Simulation summary

## low-density non-crystalline InGaZnO$_4$ (mass density 5.24 g/cm³), Zn atom (bonded to 4 O; 3.07 Å from the defect) at an O vacancy (charge +2; the missing O was bonded to 1 In, 1 Ga and 1 Zn; nearest metals In at 1.8 Å, Zn at 2.1 Å, Ga at 2.5 Å, Zn at 2.8 Å and Zn at 3.1 Å)
DFT-r2SCAN results
remark: not checked against measurements; a learned potential made the glass; includes a lasting rearrangement of the glass; without the cell's charged background, about 0.2 eV higher per unit of positive charge; with the core hole its sign may differ
Zn 1s XPS binding energy shift (initial-state approximation) referenced to the mean of all Zn sites in the defect-free film: 0.17 eV
Zn 1s binding energy shift in the initial-state approximation, relative to the same atom without the defect: 0.12 eV